First-principles data

Within HSE, V$_{2}$Nb$_{2}$PbO$_{11}$ (R$\bar{3}$m, no. 166) is found to have a heat of formation of -2.5 eV per atom.
Within r²SCAN, a chlorine-for-sulfur substitution (ClS) in strontium disulfide (C2/c, no. 15) (1 in 16) is found to have a unit cell dimension a of 9.190 Å, a b-axis lattice constant of 4.546 Å, a unit-cell edge length c of 8.516 Å, a mean dopant–nearest-neighbour distance of 2.887 Å and a relative change in mean atomic volume of 0.290 %.
Within GGA-PBEsol, a neutral In vacancy in IrIn2O6 (Pnnm) (36-atom cell) is found to have an electronic DOS in a window of about ±0.4 eV centered on the Fermi energy of 0.527 states/eV per atom.
Within HSE, the (100) surface of SrLa2S2F4 (I4/mmm) (6.0 Å film) is found to have a surface energy γ of 0.9 J/m^2.
Within SOGGA11, a neutral silver self-interstitial (Ag$_\text{i}$) in Ag$_{2}$Au$_{10}$Ca (P$\bar{1}$, no. 2) (26-atom cell, from the pure elements) (remark: doubtful: it includes the strain energy of another functional's geometry) is found to have a formation enthalpy of 0.7 eV.
AlGaP$_{2}$(100) surface (C2/m, no. 12) (6.4 Å film) was studied in r²SCAN, where its surface energy γ equals 0.7 J/m^2.
Within MS-PBEl, a (110)-oriented film of MoWNb (about 8 Å thick ({10-10} on the underlying hexagonal axes), with Ta for the outermost W) is found to have an E$_{vac}$ − E$_{F}$ of 3.7 eV.
Al substituting for Co (next to 9 Co and 3 Pd) in CoPd (P-6m2) (6.25% Al) was studied in r²SCAN, where its electronic DOS in a window of about ±0.4 eV centered on the Fermi energy equals 0.817 states/eV per atom, its electron spin polarization in an energy window around E$_{F}$ equals -60.83 %, its net μ$_{spin}$ per cell equals 34.41 μB and its largest single-site spin moment (m$_{max}$) equals 2.239 μB.
Within mBEEF, GaSr$_{2}$SbP(100) surface (P2$_{1}$/m, no. 11) (20.9 Å film) (remark: doubtful: it includes the strain energy of another functional's geometry) is found to have a surface energy γ of 0.3 J/m^2.
Within HSE, Y substituting for Sc (site 1 of 3) in Sc5SiS5 (C2/m) (1 in 20) is found to have an electronic DOS in a window of about ±0.4 eV centered on the Fermi energy of 0.184 states/eV per atom.
A gallium-for-indium substitution (GaIn) (site 4 of 6) in In$_{6}$NP$_{3}$As$_{2}$ (Cm, no. 8) (8.33% Ga) was studied in HSE, where its calculated E$_{LUMO}$ − E$_{HOMO}$ equals 0.160 eV.
Within r²SCAN, Al2Ga2Se4TeS (P1) is found to have a heat of formation of -0.8 eV per atom.